* CuSn6Y2 [Cmmm]: r2SCAN meta-GGA unscreened plasma energy of free electrons 4.46 eV, least unscreened plasma energy over polarisations 2.77 eV, lowest plasmon 13.91 eV, plasmonic quality −ε1/ε2 at 633 nm 0.32, sunlight absorbed by an opaque piece 33 %, daylight through a 10 nm film 18 %
* CaAu4Ga2 [I4/mmm]: r2SCAN meta-GGA unscreened plasma energy of free electrons 5.77 eV, least unscreened plasma energy over polarisations 5.22 eV, lowest plasmon 10.73 eV, plasmonic quality −ε1/ε2 at 633 nm 1.1, sunlight absorbed by an opaque piece 25 %, daylight through a 10 nm film 25 %
* Nb5O9Sr2 [P4/mmm]: r2SCAN meta-GGA unscreened plasma energy of free electrons 3.09 eV, least unscreened plasma energy over polarisations 1.33 eV, lowest plasmon 13.32 eV, interband onset 0.53 eV, sunlight absorbed by an opaque piece 61 %, daylight through a 10 nm film 50 %
* BaCaMg2Si2 [P-3m1]: r2SCAN meta-GGA unscreened plasma energy of free electrons 1.55 eV, lowest plasmon 11.60 eV, interband onset 0.45 eV, sunlight absorbed by an opaque piece 56 %, daylight through a 10 nm film 27 %, width of hyperbolic range 0.00 eV
* Pb3Y [Pm-3m]: r2SCAN meta-GGA unscreened plasma energy of free electrons 6.99 eV, lowest plasmon 13.08 eV, plasmonic quality −ε1/ε2 at 633 nm 0.87, sunlight absorbed by an opaque piece 25 %, daylight through a 10 nm film 20 %, mean interband ε2 from 800 to 2500 nm 43
* As2P3STh6 [C2/m]: r2SCAN+rVV10 unscreened plasma energy of free electrons 4.30 eV, least unscreened plasma energy over polarisations 3.81 eV, lowest plasmon 12.78 eV, plasmonic quality −ε1/ε2 at 633 nm 0.19, sunlight absorbed by an opaque piece 46 %, daylight through a 10 nm film 69 %
* TiV4Ga [Cmmm]: r2SCAN meta-GGA unscreened plasma energy of free electrons 2.05 eV, least unscreened plasma energy over polarisations 1.88 eV, lowest plasmon 18.95 eV, sunlight absorbed by an opaque piece 42 %, daylight through a 10 nm film 20 %, width of hyperbolic range 0.00 eV
* CrGaRh2 [P4/mmm]: r2SCAN meta-GGA unscreened plasma energy of free electrons 3.43 eV, least unscreened plasma energy over polarisations 3.31 eV, lowest plasmon 13.67 eV, sunlight absorbed by an opaque piece 43 %, daylight through a 10 nm film 22 %, width of hyperbolic range 0.00 eV
* AlSc2 [P63/mmc]: r2SCAN meta-GGA unscreened plasma energy of free electrons 2.96 eV, least unscreened plasma energy over polarisations 2.67 eV, lowest plasmon 13.79 eV, plasmonic quality −ε1/ε2 at 633 nm 0.14, sunlight absorbed by an opaque piece 47 %, daylight through a 10 nm film 34 %
* AuB2Nb4Sn [P-6m2]: r2SCAN meta-GGA unscreened plasma energy of free electrons 3.29 eV, least unscreened plasma energy over polarisations 2.19 eV, lowest plasmon 18.21 eV, sunlight absorbed by an opaque piece 44 %, daylight through a 10 nm film 24 %, width of hyperbolic range 0.00 eV
* HfTaNb2 [Fm-3m]: r2SCAN meta-GGA unscreened plasma energy of free electrons 7.71 eV, lowest plasmon 13.20 eV, plasmonic quality −ε1/ε2 at 633 nm 1.1, sunlight absorbed by an opaque piece 30 %, daylight through a 10 nm film 47 %, mean interband ε2 from 800 to 2500 nm 22
* Cu2ScZn4 [I4/mmm]: r2SCAN meta-GGA unscreened plasma energy of free electrons 5.28 eV, least unscreened plasma energy over polarisations 5.02 eV, lowest plasmon 13.35 eV, plasmonic quality −ε1/ε2 at 633 nm 0.19, sunlight absorbed by an opaque piece 38 %, daylight through a 10 nm film 26 %